Computed values

Calculations on an O atom (neighbours Ga at 1.82 Å (which has 4 O), In at 2.10 Å (6 O), In at 2.17 Å (3 O); 2.78 Å from the defect) at an O vacancy with one H 3.0 Å away (charge 0; as H on metal; the missing O was bonded to 2 Ga and 1 Zn; the metals nearest to the vacant site are Zn at 2.1 Å, In at 2.1 Å, In at 2.5 Å, Ga at 3.2 Å and Ga at 3.6 Å) in amorphous oxide with a metal composition of In:Ga:Zn = 2:3:1 with HSE06 on r2SCAN geometries (remark: not checked against measurements; a learned potential made the glass; this form is never the stable one in HSE06) yield an isotropic ¹⁷O hyperfine coupling of -67.1 MHz, a principal ¹⁷O hyperfine value (smallest in size) of -56.9 MHz, a principal ¹⁷O hyperfine value (middle in size) of -57.2 MHz and a principal ¹⁷O hyperfine value (largest in size) of -87.2 MHz.
Calculations on an In atom (bonded to 6 O at 2.07 to 2.32 Å) in amorphous In-Ga oxide (In:Ga = 2:1) (defect-free, quenched sample 7) with r²SCAN (remark: such values missed their lab check, which had only other elements; a learned potential made the glass) yield a quadrupole coupling C_Q of ¹¹⁵In of 223 MHz and a field-gradient asymmetry η of 0.60.
With LAK with a full core hole on r2SCAN geometries, we obtain for an O atom (neighbours Ga at 1.83 Å (which has 4 O), Ga at 1.88 Å (4 O), Zn at 2.03 Å (4 O)) in amorphous oxide with a metal composition of In:Ga:Zn = 1:3:2 (undefected host, quenched structure no. 6, broadening width 1 eV, energies corrected to reproduce the experimental peak in ZnO) (remark: such values missed their lab check; a learned potential made the glass) an onset of the O K-edge absorption (where the cross-section reaches 0.25 Mb) of 532.77 eV, a centroid of the O K-edge absorption (over 528 to 548 eV) of 538.44 eV, a peak energy of the O K-edge absorption (1st of 3 peaks) of 534.6 eV, a peak energy of the O K-edge absorption (2nd of 3 peaks) of 537.3 eV and a peak energy of the O K-edge absorption (3rd of 3 peaks) of 540.0 eV.
With r²SCAN, we obtain for tetragonal titanium aluminide in P4/mmm, no. 123 (L1_0 structure, uniaxial compression along [110], other stresses relaxed) (remark: past the first instability in r2SCAN) a volume change (at 26% compressive strain) of -15.2 %, a volume change (at 28% compressive strain) of -16.3 % and a volume change (at 30% compressive strain) of -18.2 %.
Calculations on a C self-interstitial adjacent to Mg at the Si position in 4H-silicon carbide (4H polytype, charge -1, spin 1/2, on the quasi-cubic site of Si, about Cs symmetry, nucleus: Si with 4 C at 1.82 to 1.91 Å, 3.28 Å from the atom with the most spin, mean of 2 alike) with DD-PBE0 on HSE06 geometries (remark: rough, as it's sensitive to the k-mesh; the isotropic part lacks core polarization) yield an isotropic ²⁹Si hyperfine coupling a of -11.8 MHz and an axial ²⁹Si hyperfine coupling b (A∥ = a + 2b) of -0.16 MHz.
Calculations on an O atom (bonded to 1 Ga and 2 Zn; 3.61 Å from the defect) at interstitial H (charge +1; as a hydroxyl; nearest metals Ga at 2.4 Å, Ga at 2.5 Å, Ga at 2.9 Å, Ga at 3.0 Å and Ga at 3.0 Å) in amorphous oxide of Ga and Zn in the atomic ratio 5:1 with r²SCAN (remark: not checked against measurements; a learned potential made the glass; without the cell's charged background, about 0.2 eV higher per unit of positive charge; with the core hole its sign may differ) yield an initial-state O 1s binding-energy shift (relative to its element's mean in the defect-free film) of -0.22 eV and an initial-state O 1s binding-energy shift (relative to the same atom without the defect) of 0.14 eV.
Calculations on a surface Si atom (bonded to 3 Si, and to O of the adsorbate; 1.8 Å below the adsorbate-free surface's top heavy atom) beside reacted Ti(OMe)4 (turned into C4H12ClO4Ti (with Cl from the slab, on Si)) on chlorine-passivated Si(100)-2×1 surface with a single Cl on every dimer atom (at a coverage of 0.85/nm²) with r2SCAN+rVV10 (remark: other products may be lower) yield a shortest bond length Si-Si of 2.36 Å, a longest bond length Si-Si of 2.42 Å and a bond length Si-O (to the adsorbate) of 1.69 Å.
Calculations on the vapor-phase protolysis ZnCl2 + (CH3)3CNH2 -> Zn((CH3)3CNH)Cl + HCl with CCSD(T)//ωB97X-D3(BJ) yield a reaction enthalpy at 298 K of 92.9 kJ/mol.